DFT results

G0W0 from r2SCAN run on wurtz-stannite AgCd2GaS4 finished: calculated excess of the least direct gap over the band gap by G0W0, before the exciton = 0.00 eV